- AlTa2O6 (space group P42/mnm): r²SCAN avg. Bader charge (Al) 2.60 e, avg. Bader charge (Ta) 2.85 e, avg. Bader charge (O) -1.38 e
- double perovskite Ba2CaOsO6: r²SCAN elastic stiffness C11 220 GPa, elastic stiffness C12 77.1 GPa, elastic stiffness C44 55.5 GPa